* bilayer of GaSe-type GaInS2 (S-Ga-In-S from the bottom) on ZrS2 in AbC AccA stacking, registry given bottom first, anions in caps, strained to a shared lattice constant a: DFT (LDA) (remark: not checked against measurements) interlayer spacing between the facing atomic planes 2.876 Å, electrostatic potential step (vacuum above minus below) -369.3 mV, interlayer shear mode of rigid layers 18.4 cm-1, interlayer breathing mode of rigid layers 37.4 cm-1
* a parallel bilayer of H-WTe2 on ZrS2 in AbC AbA stacking, sites lettered from the bottom, anions in capitals, strained to a common lattice: rev-vdW-DF2 (remark: not checked against measurements; rough, as the gap is nearly or fully closed; sensitive to the choice of valence shells) interlayer spacing between the facing atomic planes 3.096 Å
* bilayer of GaSe-type Ga2SSe (S-Ga-Ga-Se from the bottom) on SnS2 in AbC AccA stacking, registry given bottom first, anions in caps, strained to a shared lattice constant a: DFT (LDA) (remark: not checked against measurements) interlayer spacing between the facing atomic planes 2.922 Å, electrostatic potential step (vacuum above minus below) 299.8 mV, interlayer shear mode of rigid layers 17.7 cm-1, interlayer breathing mode of rigid layers 31.2 cm-1
* bilayer of H-MoSTe (Te-Mo-S from the bottom) on H-MoSTe (S-Mo-Te from the bottom) in AbA BaB stacking, atomic planes listed from the bottom, A/B/C for anions and a/b/c for cations: rev-vdW-DF2 (remark: not checked against measurements; sensitive to the choice of valence shells) interlayer spacing between the facing atomic planes 3.490 Å
* bilayer of α-In2Se3-type Ga2Te3 (fourfold side up) on α-In2Se3-type Ga2Te3 (fourfold side down) in AbBcA AbCcA stacking, atomic planes listed from the bottom, A/B/C for anions and a/b/c for cations: rev-vdW-DF2 (remark: not checked against measurements; rough, as the gap is nearly or fully closed; a layer's own planes slip at some shifts, so it may keep its form only by symmetry; sensitive to the choice of valence shells) interlayer spacing between the facing atomic planes 4.052 Å
* bilayer of GaSe-type GaInTe2 (Te-Ga-In-Te from the bottom) in AbbA BccB stacking, atomic planes listed from the bottom, A/B/C for anions and a/b/c for cations: DFT (LDA) (remark: not checked against measurements) interlayer spacing between the facing atomic planes 3.144 Å, electrostatic potential step (vacuum above minus below) -277.2 mV, interlayer shear mode of rigid layers 14.7 cm-1, interlayer breathing mode of rigid layers 22.5 cm-1
* a bilayer of WSiGeN4 (N-Si-N-W-N-Ge-N from the bottom) on WSiGeN4 (N-Ge-N-W-N-Si-N from the bottom) in AbBcBbA BaAcAaB stacking, sites lettered from the bottom, anions in capitals: rev-vdW-DF2 (remark: not checked against measurements) interlayer spacing between the facing atomic planes 2.856 Å, interlayer shear mode of rigid layers 21.2 cm-1, interlayer breathing mode of rigid layers 27.2 cm-1
* bilayer of PtSSe (Se-Pt-S from the bottom) on H-MoTe2 in AbA BaC stacking, registry given bottom first, anions in caps, strained to a shared lattice constant a: optB86b-vdW (remark: not checked against measurements; sensitive to the choice of valence shells) interlayer spacing between the facing atomic planes 3.250 Å